DFT results

Compound & Symmetry & System & Method & Remark & Surface energy [J/m²] \\
\hline
Mg4Te3Se & Pmn21 & (100) surface & r²SCAN+rVV10 & - & 0.47 \\
Co3Al4 & R-3m & (01-12) surface & r2SCAN meta-GGA & - & 2.07 \\
CaSb$_3$(100) surface & P-1, No. 2 & - & r2SCAN meta-GGA & - & 0.31 \\
calcium lanthanum sulphide(100) surface & I-42d, No. 122 & - & r²SCAN+rVV10 & may be polar & 1.18 \\